crystal	symmetry	functional	remark	ΔEf [eV atom⁻¹]	experiment
monoclinic Al10IrNi3Co4Pt2	Cm, no. 8	GGA-PBEsol	-	-0.70	-
orthorhombic Cu2O (red copper oxide)	Cmcm, no. 63	SOGGA	doubtful: it includes the strain energy of another functional's geometry	-0.23	Cu2O (Pn-3m): formation enthalpy -169 kJ/mol (298 K)
hexagonal CaSrGe	P-62m, no. 189	AM05	doubtful: it includes the strain energy of another functional's geometry	-0.65	-
hexagonal NiTi3	P63/mmc, no. 194	GGA-PBEsol	-	-0.09	-
monoclinic Bi3Pd2Sr2	C2/m, no. 12	WC	doubtful: it includes the strain energy of another functional's geometry	-0.63	-
Co8Cu	I4/mmm	SevenNet-l3i5 (machine-learned potential)	-	0.04	-
monoclinic ZrO (zirconium(II) oxide)	C2/m, no. 12	r²SCAN	-	-2.75	-
tetragonal GaHg2LiTe4	I-42m, no. 121	WC	doubtful: it includes the strain energy of another functional's geometry	-0.34	-
monoclinic Ni2Co3Ru2	Cm, no. 8	HSE06	doubtful: it includes the strain energy of another functional's geometry	0.08	-
Ti6CON	P42nm	vdW-DF-C09	doubtful: it includes the strain energy of another functional's geometry	-1.54	-
rhombohedral Nb3Ta5C8	R-3m, no. 166	GGA-PBEsol	-	-0.67	-
tetragonal In8CuCoPd2	I4/mmm, no. 139	LDA	-	-0.24	-